Simulation summary

| Formula | System | Functional | Remark | Result |
|---|---|---|---|---|
| gas-phase dissociative ionization e⁻ + HfPhCl3 → HfCl3 + Ph⁺ + 2 e⁻ | - | r2SCAN-D4//ωB97X-D3(BJ) | not checked against measurements | thermochemical threshold energy at 0 K 11.87 eV |
| bare monoclinic HfO2(-111) | surface Hf atom (bonded to 6 O, and to F of the adsorbate; 1.3 Å below the adsorbate-free surface's top heavy atom) beside reacted HF (split into F (on Hf) and H (on O)), coverage 0.76 per nm² | r2SCAN ΔSCF on r2SCAN+rVV10 geometries | its lab check passed, but had no case like this; other products may be lower; less sure for a transition metal in a compound | core-level Hf 4f7/2 binding-energy shift (relative to the substrate's own line) -0.04 eV; initial-state part of the Hf 4f7/2 shift (relative to the substrate's own line) -0.27 eV; final-state (screening) part of the Hf 4f7/2 shift (relative to the substrate's own line) 0.23 eV |
| gaseous SeH(SiH3) | name: hydrido(silyl)selenium | PBE0-D3(BJ)//ωB97X-D3(BJ) | not checked against measurements; the ion is at best metastable | adiabatic electron affinity -0.16 eV; anion vertical detachment energy 1.37 eV |
| hydroxylated (101) surface of α-cristobalite SiO2, 4.9 OH nm⁻², all single silanols | reaction O-SiH2(NEt2)* → O-SiH3* + EtN=CHMe (β-hydride elimination; following O-H* + SiH2(NEt2)2 → O-SiH2(NEt2)* + HNEt2; the grafted Si is bonded to one O of the surface), lateral cell area of 1.63 nm² | transition-state theory on r2SCAN+rVV10 | not checked against measurements; a lower path may exist | log10 of the rate constant of crossing the barrier in s⁻¹ (100 °C) -22.7; log10 of the rate constant of crossing the barrier in s⁻¹ (200 °C) -15.2; log10 of the rate constant of crossing the barrier in s⁻¹ (300 °C) -10.4; log10 of the rate constant of crossing the barrier in s⁻¹ (400 °C) -6.9 |
| the reaction Ir(acac)(CO)* → Ir(CO)* + acac* on Al/Ir-terminated IrAl(110) | acac: acetylacetonate | r2SCAN+rVV10//rev-vdW-DF2 | this method puts whole depositions too far uphill | reaction energy (each species adsorbed separately) 0.21 eV |
| clean Mo(110) | reaction [C4H7O]* + Mo(cht)(CO)3 → [C4H7O]Mo(cht)(CO)2* + CO (Mo(cht)(CO)3 = tricarbonyl(cycloheptatriene)molybdenum) at a full inhibitor layer of butanal (bound by butanal → C4H7O* + ½ H2; 5.9 per nm²), less one molecule per cell,, slab cell with a surface area of 1.54 nm² | r2SCAN+rVV10 | a spectator ligand has slipped on or left its metal; an unconfirmed saddle | Bader charge of the reacting O atom at the transition state -1.20 e; Bader charge of the reacting Mo atom at the transition state 1.51 e; Bader charge of the reacting C atom at the transition state 1.17 e |
| amorphous Al2O3 surface at a coverage of 7.2 F atoms per nm² | Cl atom (bonded to Ti, and to Al of the surface; Cl-Ti 2.66 Å, Cl-surface Al 2.30 Å) of intact adsorbed TiCl4, θ = 0.90 nm⁻² | HSE06 ΔSCF on r2SCAN+rVV10 geometries | not checked against measurements; one small patch, and a learned potential made the glass; the surface is metastable, as it has a lower form; partly dissociated, with a bond stretched by over 18%; a bond of the surface opens | core-level Cl 2p3/2 binding-energy shift (relative to Cl bonded to Ti in gaseous TiCl4) 0.03 eV |
| H-terminated Si0.5Ge0.5(001)-(2×1), pseudomorphically strained to Si (−2.0%) | reaction H* + H* → H2(g) (recombinative desorption) at neighbouring atoms of two dimers in one row (Si-H and Si-H), lateral cell area of 2.36 nm² | transition-state theory on rev-vdW-DF2//r2SCAN+rVV10 | r2SCAN+rVV10 missed its lab check on barriers; one random arrangement of the alloy | log10 of the rate constant of crossing the barrier in s⁻¹ (400 °C) -1.4; log10 of the rate constant of crossing the barrier in s⁻¹ (600 °C) 2.3; log10 of the rate constant of crossing the barrier in s⁻¹ (800 °C) 4.6; log10 of the rate constant of crossing the barrier in s⁻¹ (1000 °C) 6.1 |